{"formula": "InSb-IV", "sg": "Cmcm, no. 63", "case": "selenium atom occupying an antimony lattice site (6-fold site), sublattice concentration 1/12", "xc": "r²SCAN", "remark": "doubtful: this method may have relaxed the cell to another structure than the given one", "substitution energy [eV]": -0.9}
{"formula": "Ti4FeZn", "sg": "P4/mmm", "case": "(110) surface, 10.4 Å film", "xc": "HSE", "work function [eV]": 4.2}
{"formula": "Zn-Al compound ZnAl", "sg": "P4/nmm, no. 129", "case": "neutral aluminum vacancy, supercell of 32 atoms", "xc": "r²SCAN", "average outward breathing displacement of the defect's nearest neighbours [Å]": -0.047, "maximum host-atom displacement [Å]": 0.070}
{"formula": "VCo2Pt", "sg": "R-3m", "case": "neutral Pt vacancy, 36-atom cell", "xc": "vdW-DF2", "remark": "doubtful", "DOS near E_F (about ±0.4 eV) [states/eV per atom]": 0.856, "spin polarization near the Fermi level [%]": -19.43, "net magnetic moment of the simulation cell (spin only) [Bohr magnetons]": 7.569, "largest local magnetic moment (spin contribution) [Bohr magnetons]": 0.659}
{"formula": "RhNi3Si2 (rhodium nickel silicide)", "sg": "Pmc2_1, no. 26", "case": "(110) face, 9.6 Å thick film", "xc": "WC", "DOS near E_F (about ±0.2 eV) [states/eV per atom]": 0.557}
{"formula": "Mg-Sc-Zr compound MgScZr", "case": "(100)-oriented slab, ~8 Å thick, outermost Mg replaced by Li", "xc": "GGA-PBEsol", "work function [eV]": 3.2}
{"formula": "Ir-Ni-Ga compound IrNi14Ga", "sg": "Amm2, no. 38", "xc": "GGA-PBEsol", "lattice constant a [Å]": 8.109, "unit-cell parameter b [Å]": 4.966, "length of lattice vector c [Å]": 8.620}
{"formula": "Sc2CoP (scandium cobalt phosphide)", "sg": "Amm2, no. 38", "xc": "PBEsol+DMFT", "largest persistent d-electron local moment in the paramagnet [Bohr magnetons]": 0.223, "largest instantaneous d-electron local moment [Bohr magnetons]": 1.423, "mass enhancement factor": 1.279}